First-principles data

Compound  System  Functional  Remark  Result
HF-adsorbed GaAs(110) (surface density 0.7 HF nm⁻², no preadsorbed species)  A = 1.35 nm² per surface cell  r2SCAN+rVV10  -  ⟨q_Bader⟩ before modification, surface As sites taking up 1 added H -0.63 e; post-modification mean Bader charge of surface As bound to 1 added H -0.30 e; average initial length of the As–Ga back bonds left unbroken by the modification, for surface As atoms that bond to 1 added H 2.435 Å; final mean length of surviving As–Ga back bonds at surface As coordinated by 1 added H 2.477 Å
amorphous Al2O3 network  reaction Al-O + HCl → Al-Cl + H-O of one molecule with one Al-O bond, one scissile bond of 1.77 Å selected for a low-lying transition state, with 4 O around the target Al and 3 Al around the leaving O, whose other bonds are at 91° and 138° to it  rev-vdW-DF2 on r2SCAN+rVV10 geometries  not checked against measurements; a learned potential made the glass; other bonds change too; the search is unsure in glasses with a metal  insertion energy of the intact molecule from the gas phase to a site beside the bond in the empty glass 0.61 eV